Formula & Symmetry & Theory & Result \\
\hline
PdLiH & P4/mmm, #123 & r²SCAN & ρ_calc 6.35 g/cc; energy above the convex hull of competing phases -6 meV/atom; cohesion energy 3.09 eV per atom; total density of states (TDOS) at EF 0.17 per eV per atom \\
ZnBe₂P₂ & P-3m1, #164 & r²SCAN & ρ_calc 3.55 g/cc; energy above the convex hull of competing phases 79 meV/atom; cohesion energy 3.40 eV per atom; total density of states (TDOS) at EF 0.11 per eV per atom \\
Nb₇O₈ & Cmmm, #65 & r²SCAN & ρ_calc 6.93 g/cc; energy above the convex hull of competing phases 9 meV/atom; cohesion energy 6.85 eV per atom; total density of states (TDOS) at EF 0.22 per eV per atom \\
Th2GeO2 & P-3m1 & r²SCAN & ρ_calc 9.46 g/cc; energy above the convex hull of competing phases 142 meV/atom; cohesion energy 7.03 eV per atom \\